DFT results

Within rev-vdW-DF2, *SiI(CH3)3 → *Si(CH3)3 + *I over Mo(110) is found to have a d(Si–I) at the transition state for the bond being cleaved of 2.83 Å, a magnitude of the TS imaginary frequency with the slab atoms held fixed of 62 cm^-1, a net Bader charge of the adsorbate at the transition state of -0.14 e and a ΔE_ZPE‡ for the forward reaction of -0.01 eV.

the reaction SiF3I* → SiF3* + I* on Ni-terminated δ-Ni2Si(100) (axes b < a < c) was studied in rev-vdW-DF2 (remark: DFT didn't follow the whole path), where its d(Si–I) at the transition state for the bond being cleaved equals 2.50 Å, its magnitude of the TS imaginary frequency with the slab atoms held fixed equals 73 cm^-1, its net Bader charge of the adsorbate at the transition state equals -0.09 e and its ΔE_ZPE‡ for the forward reaction equals -0.02 eV.